At the GFN1-xTB (tight binding) level, Al₈NP₇ (space group P4̄m2) shows a shear modulus (VRH average) of 37.30 GPa, a VRH-averaged elastic modulus E of 95.22 GPa, an elastic stiffness constant C11 of 128.3 GPa, an elastic stiffness constant C12 of 32.81 GPa, an elastic stiffness constant C13 of 54.04 GPa and an elastic stiffness constant C33 of 101.0 GPa.
At the HSE06 hybrid DFT level, MnRu₂Sn (space group P4/mmm) shows a theoretical electronic band gap of 0.0 eV.
According to PET-OMat-S (machine-learned potential), LaGa₃Al₄ (space group P4/mmm) has a mean atomic volume of 20 Å^3/atom.
According to PET-OMat-S (machine-learned potential), ScZrCo₄ (space group F4̄3m) has a mean atomic volume of 14 Å^3/atom.
According to GFN1-xTB (tight binding), SnSi4C5 (space group I-4m2) has an electron effective mass of 0.44 m₀.
At the r2SCAN meta-GGA level, K₂Na₃H₅ (space group C2/m) shows an enthalpy of formation of -0.3 eV atom⁻¹.
At the DFT (PBEsol) level, KLi₂Sb (space group Amm2) (remark: doubtful: the cell's symmetry or starting geometry may have kept it from a lower structure) shows a theoretical min. direct gap of 0.669 eV.
At the PET-OMat-S (machine-learned potential) level, Cd5ZnS6 (space group P3m1) shows a κl,avg (300 K) of 7.949 W/m-K, a lattice contribution to the thermal conductivity normal to the c axis at room temperature of 7.472 W/m-K, a c-axis lattice thermal conductivity at room temperature of 8.904 W/m-K and an average lattice thermal conductivity of the isotopically pure crystal at room temperature of 8.222 W/m-K.
According to DFT-LDA, Ba₃Ta₂O₈ (space group R3̄m) (remark: doubtful: it includes the strain energy of another functional's geometry) has an enthalpy of formation of -3.2 eV atom⁻¹.
At the PET-MAD-S 1.6 (machine-learned potential) level, Mg3Pd4Zn2 (space group P-3m1) shows a bulk modulus of 98 GPa.
At the DFT (PBEsol) level, Rh₂AuZn₃ (space group Cmmm) shows an enthalpy of formation of -0.4 eV atom⁻¹.
According to DFT (PBEsol), ScZrN (space group P6̄m2) has a bulk modulus of 127 GPa.